DFT results

When LaMg(100) grown on CaTe(100) is calculated with r²SCAN+rVV10 (remark: this method failed a lab check: work of separation), the work of separation is 0.81 J/m².
When BP(110) grown on CaTiO3(001) is calculated with r²SCAN+rVV10, the work of separation is 1.44 J/m², the shortest distance across is 1.47 Å and the interface dipole is 2.05 eV.
When P-6m2 WC(11-20) on P63mc ZnO(11-20) is calculated with r²SCAN+rVV10 with HSE06 band edges (remark: this method failed a lab check: a barrier's change between two metals on one substrate), the electron barrier is 0.75 eV and the hole barrier is 1.78 eV.
We ran r²SCAN+rVV10 on Os(0001) on Ti-ended Ti2SC(0001) (211 MAX structure) and found that its work of separation is 5.58 J/m², its work of adhesion (at most twice the metal's surface energy) is 5.58 J/m², its contact angle is 58 degrees and its spacing is 2.27 Å.
When bcc W(100) grown on Y2Ge2O7(001) is calculated with r²SCAN+rVV10, the shortest distance across is 1.83 Å.
We ran r²SCAN+rVV10 with HSE06 band edges on CuZn(110) on HfO2(110) (polar orthorhombic hafnia structure) and found that its electron barrier is 2.61 eV.
When NbAu2(10-11) grown on In2O3(110) is calculated with r²SCAN+rVV10, the shortest distance across is 1.80 Å and the interface dipole is 0.46 eV.
When the interface between Cu(001) and Ti-ended Ti2SnC(0001) is calculated with r²SCAN+rVV10, the work of separation is 4.12 J/m², the work of adhesion (at most twice the metal's surface energy) is 4.04 J/m², the contact angle is 0 degrees and the spacing is 2.25 Å.
We ran r²SCAN+rVV10 on MoSi2(110) grown on AgCuS(001) and found that its shortest distance across is 2.31 Å and its interface dipole is -0.90 eV.
We ran r²SCAN+rVV10 on Be(0001) grown on YPt3(111) and found that its work of separation is 3.89 J/m², its shortest distance across is 2.24 Å and its contact potential is 1.04 eV.
We ran r²SCAN+rVV10 on Pnnm RuP2(010) on Fm-3m BaTe(100) and found that its work of separation is 0.76 J/m², its shortest distance across is 3.05 Å and its interface dipole is 1.46 eV.
When Pm-3m YB6(110) on Ima2 Sr2In2O5(100) is calculated with r²SCAN+rVV10, the shortest distance across is 1.35 Å.
We ran r²SCAN+rVV10 with HSE06 band edges on Ag3PS4(100) on MgWO4(11-1) and found that its valence offset (film less substrate) is 2.45 eV and its conduction offset (film less substrate) is -0.06 eV.
We ran r²SCAN on crystalline Nb3W on amorphous ZrO2 with 2 O/nm² between them (remark: a learned potential made the glass) and found that its work function of the parted electrode is 4.662 eV and its unrelaxed work of separation is 3.187 J/m².
When cubic LaAlO3(110) on c-BN(110) is calculated with r²SCAN+rVV10 with HSE06 band edges, the valence offset (film less substrate) is -1.88 eV and the conduction offset (film less substrate) is -2.80 eV.
When NaTaO3/PbSnO3 (substrate: GdScO3(001)) is calculated with a dielectric-dependent hybrid with spin–orbit coupling, the hole barrier from the first layer into the second is -0.661 eV, the calculated first layer's gap is 4.162 eV and the calculated second layer's gap is 3.220 eV.